Simulation summary

Calculations on an In atom (with a share of the trapped electrons; neighbours O at 2.07, 2.14, 2.20, 2.28 and 2.43 Å; nearest metal In at 2.85 Å; 1.89 Å from the defect) at an O vacancy with one H 2.9 Å away (charge -1; as H on metal; the missing O was bonded to 3 In; the metals nearest to the vacant site are In at 1.9 Å, In at 1.9 Å, In at 2.0 Å, Zn at 2.9 Å and Ga at 3.5 Å) in melt-quenched amorphous InGaZnO$_{4}$ (quench rate 3 K/ps) with LAK on r2SCAN geometries (remark: such values missed their lab check, which had only other elements; a learned potential made the glass; metals trap two of the electrons, and in HSE06 such forms are almost never as stable as charge +1; includes a lasting rearrangement of the glass; the sign means little, as η is near 1) yield a ¹¹⁵In quadrupolar coupling constant C_Q of -118 MHz and an electric field gradient asymmetry parameter of 0.97.

With r2SCAN+rVV10, we obtain for the band of the antisymmetric C-H stretch of CH3 bonded to Si (4 modes per cell) at the reacting site after the step O-H* + SiMe3(NC4H8) → O-SiMe2(NC4H8)* + CH4 on a-SiO$_{2}$ with 4.1 surface OH sites per nm² (1.5 nm² supercell) (remark: such values missed their lab check in r2SCAN+rVV10; one small patch, and a learned potential made the glass; the product may have lower forms) an intensity-weighted band centre (harmonic) of 3105 cm-1, an anharmonic vibrational frequency in the Morse approximation of 2978 cm-1 and a ν̃_harm with H replaced by ²H of 2296 cm-1.

Calculations on the Sc–W complex (Sc$_{Hf}$–W$_{Hf}$) in monoclinic HfO$_{2}$ (charge +2, spin 1/2, about C1 symmetry, nucleus: W with 7 O at 1.85 to 2.25 Å, part of the defect, 3.66 Å from the atom with the most spin) with r2SCAN on HSE06 geometries yield an atomic spin population (Voronoi partitioning) of -0.004 electrons.

With r²SCAN, we obtain for a near-interfacial O vacancy in the Al$_{2}$O$_{3}$/In$_{0.5}$Ga$_{0.5}$As(001) heterostructure (As-terminated substrate) (a-Al$_{2}$O$_{3}$ region, 2.8 Å from interface 1 (top face of As-terminated In$_{0.5}$Ga$_{0.5}$As(001) facing Al$_{2}$O$_{3}$)) (remark: one site in one model; shallow levels aren't counted) an equilibrium defect charge state across the full band gap of In$_{0.5}$Ga$_{0.5}$As of 0.00 e.

Calculations on Si$_{2}$H$_{6}$* → SiH$_{3}$SiH$_{2}$* + H* on Cl-precovered, Si-terminated TaSi$_{2}$(10$\bar{1}$2) (9.2 Cl/nm²) (1.53 nm² surface supercell) with optB88-vdW//rev-vdW-DF2 (remark: the same calculation in rev-vdW-DF2 missed its lab check on clean surfaces' barriers; the layer has a lower arrangement that the search missed; the surface itself rearranges; counts from the reactant's rearranged layer; the top may be too high, as its layer is in a higher form than the reactant's; may include a further rebuilding of the surface; the layer is metastable; no saddle was found on the path; it binds differently on the clean surface; the clean surface's value is doubtful) yield a gas-referenced peak energy of the proposed pathway relative to that on the bare surface of 2.44 eV.

Calculations on a Ga atom (bonded to 4 O at 1.83 to 1.91 Å) in amorphous indium gallium zinc oxide with an atomic ratio of In:Ga:Zn = 3:2:1 (undefected host, quenched structure no. 4) with r²SCAN (remark: such values missed their lab check; a learned potential made the glass) yield a NQCC C_Q for Ga-71 of 25.6 MHz and an electric field gradient asymmetry parameter of 0.27.

Calculations on the band of the torsion of OH bonded to Ge (one mode per cell) at the reacting site after the step O-H* + HfCl4 → O-HfCl3* + HCl on Ge(100)-(2×1) with coadsorbed OH and H (one pair per dimer, all OH along one edge of the dimer row) (1.3 nm² supercell) with PBEsol (remark: not checked against measurements; the product may have lower forms; rough, from few k-points) yield an IR intensity per cell summed over both in-plane directions of 380 km/mol.

With PBEsol on r2SCAN geometries, we obtain for Pt solute in hexagonal ZrB$_{2}$ (space group P6/mmm, hexagonal) (element-rich limits at μ$_{i}$ = μ$_{i}$(pure element) or where a vacancy formation energy reaches zero, other compounds neglected) (remark: the same calculation in r2SCAN missed its lab check; may not be converged with the cell's size; this route is in doubt) an activation energy for Zr-vacancy-mediated diffusion at equilibrium under Zr-rich conditions, referenced to the most stable site of 13.34 eV and an equilibrium activation energy for diffusion by the Zr vacancy mechanism, relative to its most stable site (B-rich limit) of 6.66 eV.